Calculated properties

MgThUO$_6$ in P$\bar{3}$1c / r2SCAN + SOC / valence-band spin splitting: 0.00 meV / VB spin-splitting coefficient α: 0.00 eV Å / conduction-band spin splitting: 0.00 meV / SOC-induced spin-splitting parameter α (conduction band): 0.00 eV Å
C$_7$H$_6$N$_2$O$_2$S in Pna2$_1$ / r2SCAN+rVV10 / ⟨q$_{Bader}$⟩(C): 0.09 e / ⟨q$_{Bader}$⟩(H): 0.23 e / ⟨q$_{Bader}$⟩(O): -0.50 e / ⟨q$_{Bader}$⟩(N): -0.48 e / ⟨q$_{Bader}$⟩(S): -0.01 e
BaCu$_2$Ga$_5$ in Immm / r²SCAN / B$_0$: 67 GPa
RuI3Cl in Cmcm / r2SCAN+rVV10 / net magnetic moment μ: 0.00 μB/atom
MgTa$_3$B$_8$ in P6/mmm / r²SCAN / cell volume per atom: 9.2 Å3/atom
CsTlTe2Se4 in I-42m / HSE / calculated band-gap energy: 0.00 eV
PrPdZn in P$\bar{6}$2m / r²SCAN / resistivity–mean free path product along the worst axis: 21.7 ×10⁻¹⁶ Ω m²
CeBiNpN$_2$ in I4mm / r²SCAN / ΔE$_f$: -1.41 eV/atom
Pd5AgP in P4/mmm / r²SCAN / resistivity–mean free path product along the worst axis: 13.3 ×10⁻¹⁶ Ω m²
Ba$_2$ScV$_3$O$_{11}$ in P2$_1$/c / r²SCAN / valence-band separation E$_{v1}$ − E$_{v2}$: 0.00 eV
CaAu$_3$Ge$_2$ in C2/m / r²SCAN / density of states at the Fermi level with spin-orbit coupling: 0.32 per eV per atom
Fr$_2$Tl$_3$Pb in C2/c / r²SCAN / n(Pb 6p) per atom summed over filled states: 2.6 / barycentre of the filled part of the Pb 6p band referenced to the Fermi energy: -1.78 eV
MgHf$_3$Ir$_4$ in R$\bar{3}$m / r²SCAN / ⟨ε$_2$^inter⟩ (800–2500 nm): 21
BaPdSb in P$\bar{6}$m2 / r2SCAN+rVV10 / resistivity–mean free path product along the worst axis: 76.0 ×10⁻¹⁶ Ω m²
LaSn2Bi2 in Cmcm / r2SCAN+rVV10 / bare Drude plasma energy: 5.03 eV / smallest principal value of unscreened ħω_p: 3.87 eV / lowest-energy plasmon: 13.81 eV / LSPR quality factor −ε′/ε″ (λ = 633 nm): 0.69 / solar absorptance at zero transmittance: 27 % / visible transmittance T$_{vis}$ at a film thickness of 10 nm: 17 %
Ta$_3$CoB$_7$ in Cmcm / r²SCAN / bare Drude plasma energy: 3.59 eV / smallest principal value of unscreened ħω_p: 3.43 eV / LSPR quality factor −ε′/ε″ (λ = 633 nm): 0.04 / solar absorptance at zero transmittance: 38 % / visible transmittance T$_{vis}$ at a film thickness of 10 nm: 17 % / hyperbolic bandwidth: 0.00 eV